Calculations on AuAgSn2 [P-6m2] (same cell size and shape as AuCuSn2) with PBE yield an average DOS within approximately ±0.2 eV of the Fermi level of 0.345 states/eV per atom.